First-principles data

[HISS] a Ga dangling bond (backed by two As and one O) near the interface of Al2O3 on cation-terminated In0.5Ga0.5As(001), 0.5 Å into the In0.5Ga0.5As from interface 1, the upper cation-terminated (001) face of In0.5Ga0.5As against Al2O3, total charge 0, reaction: Ga-H → H in one of that atom's back bonds (remark: one path at one site in one model; the bonds that change differ from those named; not checked against measurements): forward barrier = 1.52 eV, reverse barrier = 0.14 eV, reaction energy (final less initial state) = 1.38 eV
[HISS] oxygen vacancy with added hydrogen near the interface between Si4O5N2 and (001) silicon, 0.6 Å on the silicon side of interface no. 2 (remark: one site in one model; a nearby site is lower; a lower state of another sort isn't counted; not checked against measurements): binding energy (positive if bound) relative to a free H atom (charge 0 before and after) = 1.83 eV, binding energy (positive if bound) relative to a free H atom (Fermi level at the VBM of Si) = 2.55 eV, binding energy (positive if bound) relative to a free H atom (Fermi level at mid-gap of Si) = 1.85 eV, binding energy (positive if bound) relative to a free H atom (Fermi level at the CBM of Si) = 1.88 eV